Computed values

Formula; Symmetry; Case; Functional; Remark; Result
Nb; -; Fe(Nb) center, 1/32 substitution; HSE12s; -; density of states within about 0.4 eV of the Fermi level 1.142 states/eV per atom
La4GeTe3; Cmmm; Al(Ge) center, 1/4 substitution; r2SCAN+SOC; -; density of states within about 0.4 eV of the Fermi level 0.460 states/eV per atom
L10 PtCo; P4/mmm; Mn(Pt) center, 6.25% Mn doping; r2SCAN; -; "density of states within about 0.4 eV of the Fermi level 0.844 states/eV per atom; spin polarisation near the Fermi level -63.71 %; net spin moment of the cell 41.88 μB; largest spin moment on one atom 3.695 μB"
BiInAuNi3; P3m1; Pb(In) center, 1/6 substitution; HSE06; -; density of states within about 0.4 eV of the Fermi level 0.342 states/eV per atom
Y3Sn7; Cmmm; neutral Sn vacancy (site 1 of 4), 30-atom cell; r2SCAN+D3(BJ)-ATM; -; density of states within about 0.4 eV of the Fermi level 0.358 states/eV per atom
La2O3-type U2N3; -; Zr(U) center, 1/12 substitution; rVV10; -; "density of states within about 0.4 eV of the Fermi level 1.137 states/eV per atom; spin polarisation near the Fermi level 75.29 %; net spin moment of the cell 16 μB; largest spin moment on one atom 1.209 μB"
CuCoPtTi; P2_1/m; -; PBEsol; doubtful: the average over energy may be far from the value at the Fermi level itself, and can even change the other way; density of states within about 0.4 eV of the Fermi level 0.782 states/eV per atom
moncheite (PtTe2); -; Ge(Te) center, 1/18 substitution; PBEsol; -; density of states within about 0.4 eV of the Fermi level 0.351 states/eV per atom
Ta2CrFe3; R-3m; neutral Ta-on-Cr antisite, 24-atom cell; PBEsol; -; "density of states within about 0.4 eV of the Fermi level 1.247 states/eV per atom; spin polarisation near the Fermi level -9.22 %; net spin moment of the cell 4.709 μB; largest spin moment on one atom 0.500 μB"
Sn3Ti5; P6_3/mcm; Ge(Sn) center, 1/12 substitution; r2SCAN; -; density of states within about 0.4 eV of the Fermi level 0.815 states/eV per atom
RhAg2F8; C2/m; -; r2SCAN-L; -; "density of states within about 0.4 eV of the Fermi level 0.588 states/eV per atom; spin polarisation near the Fermi level -38.93 %; largest spin moment on one atom 0.897 μB"
FeB; P-6m2; -; rVV10; -; density of states within about 0.4 eV of the Fermi level 0.531 states/eV per atom
NbPd5; C2/m; Pt substituting for Pd (site 2 of 3), 5% Pt; rMS-RPBEl; -; density of states within about 0.4 eV of the Fermi level 0.787 states/eV per atom
FeZrBa2O6; Fm-3m; Sr(Ba) center, 1/6 substitution; r2SCAN; -; "density of states within about 0.4 eV of the Fermi level 0.180 states/eV per atom; spin polarisation near the Fermi level 76.83 %; net spin moment of the cell 12 μB; largest spin moment on one atom 3.434 μB"
CaZn2Si2; I4/mmm; As substituting for Si, 1 in 10; r2SCAN; -; density of states within about 0.4 eV of the Fermi level 0.251 states/eV per atom
W2TaB4; Immm; -; r2SCAN; -; density of states within about 0.4 eV of the Fermi level 0.306 states/eV per atom
Co2MoTi3Ge3; Amm2; -; r2SCAN+rVV10; -; density of states within about 0.4 eV of the Fermi level 0.565 states/eV per atom
Cu2Pt2Y; I4/mmm; -; HSE12s; -; density of states within about 0.4 eV of the Fermi level 0.235 states/eV per atom
In3Pd2; P-3m1; Re(Pd) center, 1/12 substitution; BEEF-vdW; doubtful; density of states within about 0.4 eV of the Fermi level 0.361 states/eV per atom
Ga2MgCa; P4/mmm; -; r2SCAN+D3(BJ)-ATM; -; density of states within about 0.4 eV of the Fermi level 0.291 states/eV per atom
Ru2Mn4Nb5Hf; I4mm; two solute atoms near each other; HSEsol; -; density of states within about 0.4 eV of the Fermi level 0.275 states/eV per atom
Sc3SbSe2; C2/c; -; vdW-DF3-opt1; -; density of states within about 0.4 eV of the Fermi level 0.561 states/eV per atom
alpha-VSr2O4; -; Al(V) center, 1/5 substitution; r2SCAN; doubtful: the average over energy may be far from the value at the Fermi level itself, and can even change the other way; density of states within about 0.4 eV of the Fermi level 0.188 states/eV per atom
Co7Ti4Si6; Im-3m; -; PBEsol; -; density of states within about 0.4 eV of the Fermi level 0.734 states/eV per atom